Calculated properties

crystal; symmetry; case; theory; remark; vertical photoionization energy (hole release from charge +1) [eV]
monoclinic HfO2; P21/c, monoclinic; H at an interstitial site next to N at the O position (H_{i}–N_{O}), 3-fold Hf-coordinated O site, mean distance 2.08 Å, total magnetic moment 1 μB for q = +1 and 0 μB for q = 0; HSE; "one charge is never the lowest (negative U); the host also self-traps holes; such energies were too low in their lab check"; 2.55